Computed values

Calculations on WCo (space group P4/mmm) with PET-OMat-S (machine-learned potential) yield a volume of 13 Å³ per atom.
With PET-MAD-S 1.6 (machine-learned potential), we obtain for LiAt (space group F4̄3m) a volume of 37 Å³ per atom.
Calculations on BaZn₃Si (space group R3m) with HSE12s yield a computed band gap of 0.0 eV.
Calculations on CsScS2 (space group C2/c) with DD-r2SCANH+SOC yield a computed smallest direct gap of 4.988 eV.